Simulation summary

DFT (LDA) gives the (010) surface of Ca2GaAl2 [C2/m] (8.9 Å film) (remark: doubtful: it includes the strain energy of another functional's geometry) a surface formation energy of 1.02 J m-2.

DFT (PBEsol) predicts that the (10-10) surface of Ru4Pt [P63/mmc] (4.7 Å film) has a surface formation energy of 2.84 J m-2.

DFT (PBEsol) gives a (010) slab of Ba2CaNbO6 [C2/m, #12] (film thickness 8.9 Å) an average DOS within approximately ±0.2 eV of the Fermi level of 0.981 states/eV per atom.

optB86b-vdW gives the (100) surface of LaPdNiGe2 [P4/nmm] (8.4 Å film) an E_vac − E_F of 4.07 eV.